Task: estimate the RPBE//rev-vdW-DF2 result for the reaction Ru(EtCp)2* → Ru(cyclo[C(CHCH3)CHCHCHCH])(EtCp)* + H* on Ru(0001) precovered with 5.0 O per nm² (1.59 nm² surface supercell) (remark: the barrier may be too high, as the path starts above the reactants' lowest state).
Answer: transition-state destabilization relative to the clean surface, both energies referenced to the gas (positive = less stable) 0.38 eV

Task: estimate the optB88-vdW//rev-vdW-DF2 result for the surface step HI* + Cl* → HCl* + I* on an Mo(110) slab carrying 8.9 preadsorbed Cl atoms per nm² (1.12 nm² surface supercell) (remark: the same calculation in rev-vdW-DF2 missed its lab check on clean surfaces' barriers; it binds differently on the clean surface).
Answer: transition-state destabilization relative to the clean surface, both energies referenced to the gas (positive = less stable) 2.75 eV